Calculated properties

formula	symmetry	functional	remark	result
Ca(100) deposited on Ca$_{3}$BN$_{3}$(110)	-	r2SCAN+rVV10 with HSE06 band edges	this method failed a lab check: a barrier's change between two metals on one substrate	barrier height Φ$_{Bn}$ -0.166 eV; barrier height Φ$_{Bp}$ 1.46 eV
CaF$_{2}$(111) on a rhombohedral MoS$_{2}$(0001) substrate	-	r2SCAN+rVV10	-	work of separation 0.248 J/m²; shortest interatomic distance across the interface 3.08 Å; dipole-induced potential shift at the interface 0.127 eV
ScFe$_{6}$Ga$_{6}$	No. 71	r2SCAN meta-GGA	-	largest atomic magnetic moment 2.43 μ_B; magnetisation μ$_{0M}$ 0.839 T; modulus of the electron spin polarization P(E$_{F}$) 53 %; energetic preference for ferromagnetism over the lowest-lying alternative ordering 7 meV per magnetic atom
P4/nmm PrOBr(001) on F-43m InP(100)	-	r2SCAN+rVV10	-	work of separation 0.479 J/m²; shortest interatomic distance across the interface 3.01 Å; dipole-induced potential shift at the interface 0.115 eV
Pnnm FeP2(001) on P63/mmc MoSe2(0001)	-	r2SCAN+rVV10	-	work of separation 0.794 J/m²; shortest interatomic distance across the interface 2.42 Å; dipole-induced potential shift at the interface 0.179 eV
Au(100) on a SrCN$_{2}$(01$\bar{1}$2) substrate, lattice match 2	-	r2SCAN+rVV10	-	shortest interatomic distance across the interface 2.35 Å; dipole-induced potential shift at the interface 1.42 eV
Fm-3m SrS(100) on P42/mnm GeO2(110), fit 2	-	r2SCAN+rVV10	-	work of separation 0.532 J/m²; shortest interatomic distance across the interface 2.66 Å; dipole-induced potential shift at the interface -1.11 eV
R-3c Al2O3(01-12) on R-3 MgPdF6(01-12)	-	r2SCAN+rVV10	-	work of separation 1.06 J/m²; shortest interatomic distance across the interface 1.79 Å; dipole-induced potential shift at the interface -1.47 eV
hexagonal GaN(10$\bar{1}$0) on a MgSiN$_{2}$(100) substrate	-	r2SCAN+rVV10	-	work of separation 4.13 J/m²; shortest interatomic distance across the interface 1.78 Å; dipole-induced potential shift at the interface 0.809 eV
InGaO$_{3}$(0001) on a GeS(100) substrate	-	r2SCAN+rVV10	-	work of separation 0.514 J/m²; shortest interatomic distance across the interface 1.75 Å; dipole-induced potential shift at the interface -0.890 eV
SrTiN$_{2}$(001) on an AlSb(100) substrate	-	r2SCAN+rVV10	-	dipole-induced potential shift at the interface -2.92 eV
Pnma SrNbO3(010) on Fm-3m Al(100)	-	r2SCAN+rVV10	-	work of separation 1.93 J/m²; shortest interatomic distance across the interface 1.93 Å; contact potential difference -2.43 eV
1L-CdCl$_{2}$/1L-SnSb$_{2}$Te$_{4}$	-	r2SCAN+rVV10 with HSE06 band edges	-	conduction band offset ΔE$_{c}$ (positive if lower in SnSb$_{2}$Te$_{4}$) 0.872 eV
MgCl2 on Mo0.75W0.25Se2	-	r2SCAN+rVV10 with HSE06 band edges	-	conduction band offset ΔE$_{c}$ (positive if lower in Mo$_{0.75}$W$_{0.25}$Se$_{2}$) 1.98 eV
Ir(111) on HfO$_{2}$($\bar{1}$11) (baddeleyite structure)	-	r2SCAN+rVV10	-	metal–substrate distance 1.91 Å
TaS$_{2}$(0001) on a Sr$_{3}$SiO$_{5}$(101) substrate	-	r2SCAN+rVV10	-	shortest interatomic distance across the interface 1.57 Å; dipole-induced potential shift at the interface 1.97 eV
BaTe$_{2}$(112)/GaAs(110) interface	-	r2SCAN+rVV10 with HSE06 band edges	-	valence band offset ΔE$_{v}$ (positive if lower in GaAs) 0.312 eV; conduction band offset ΔE$_{c}$ (positive if lower in GaAs) 0.0860 eV
I-42m Cu2ZnGeS4(103) on I-42m Zr3GeO8(103), fit 2	-	r2SCAN+rVV10	-	work of separation 1.36 J/m²; shortest interatomic distance across the interface 1.96 Å; dipole-induced potential shift at the interface 0.923 eV
Ru(0001) on YAlO3(100) (orthorhombic perovskite structure)	-	r2SCAN+rVV10 with HSE06 band edges	-	barrier height Φ$_{Bn}$ 3.45 eV
CdTe(111)A/TaBO$_{4}$(110) interface, lattice match 2	-	r2SCAN+rVV10 with HSE06 band edges	-	valence band offset ΔE$_{v}$ (positive if lower in TaBO$_{4}$) 4.61 eV; conduction band offset ΔE$_{c}$ (positive if lower in TaBO$_{4}$) 0.607 eV
TiN(100) on a cubic CsPbBr$_{3}$(100) substrate	-	r2SCAN+rVV10	this method failed a lab check: work of separation	work of separation 0.640 J/m²
Pm-3m ThRh3(111) on Pnma Ca2Ge(100)	-	r2SCAN+rVV10	-	shortest interatomic distance across the interface 2.42 Å; dipole-induced potential shift at the interface 1.98 eV
TaO$_{2}$(100) deposited on Ba$_{2}$HfS$_{4}$(001)	-	r2SCAN+rVV10 with HSE06 band edges	this method failed a lab check: a barrier's change between two metals on one substrate	barrier height Φ$_{Bn}$ -0.851 eV; barrier height Φ$_{Bp}$ 2.47 eV
HfS3 on HfSeS	-	r2SCAN+rVV10 with HSE06 band edges	this method failed a lab check: barrier for holes	valence band offset ΔE$_{v}$ (positive if lower in HfS$_{3}$) 0.439 eV
ScNi$_{2}$(111) on a PrOCl(001) substrate	-	r2SCAN+rVV10	-	shortest interatomic distance across the interface 2.53 Å; dipole-induced potential shift at the interface 0.109 eV
GaAs/Al$_{0.8125}$In$_{0.1875}$P interface, (001) orientation, at the in-plane lattice constant of GaAs$_{0.8}$P$_{0.2}$	-	HSE06 + spin-orbit coupling	-	conduction band offset ΔE$_{c}$ (positive if lower in GaAs) -0.189 eV; valence band offset ΔE$_{v}$ (positive if lower in Al0.8125In0.1875P) 0.958 eV; computed band gap E$_{g}$ of GaAs 1.35 eV; computed band gap E$_{g}$ of Al0.8125In0.1875P 2.12 eV
CoSi$_{2}$(110) deposited on Ho$_{2}$O$_{3}$(110)	-	r2SCAN+rVV10 with HSE06 band edges	this method failed a lab check: a barrier's change between two metals on one substrate; 4f levels left out	barrier height Φ$_{Bn}$ 1.87 eV; barrier height Φ$_{Bp}$ 3.66 eV
Fm-3m Li3Sb(110) on F-43m ZnS(110)	-	r2SCAN+rVV10 with HSE06 band edges	-	valence band offset ΔE$_{v}$ (positive if lower in ZnS) 2.07 eV; conduction band offset ΔE$_{c}$ (positive if lower in ZnS) -0.304 eV
Cu$_{2}$HgSiSe$_{4}$(010) on an YF$_{3}$(101) substrate	-	r2SCAN+rVV10	-	work of separation 0.427 J/m²; shortest interatomic distance across the interface 2.24 Å; dipole-induced potential shift at the interface -0.100 eV
TaB$_{2}$(10$\bar{1}$1) on a BaBiO$_{3}$(10$\bar{1}$) substrate	-	r2SCAN+rVV10	this method failed a lab check: work of separation	work of separation 2.97 J/m²
NaCdAlF$_{6}$	No. 62	r2SCAN meta-GGA	-	bulk modulus K 65 GPa
4H-SiC covered by P$_{2}$Sr$_{2}$O$_{7}$	-	dielectric-dependent PBE0	a learned potential made the glass	computed insulator band gap 8.24 eV